First-principles data

With HSE06, we obtain for CuHgPu2O8 (#6) a calculated least direct gap of 2.41 eV.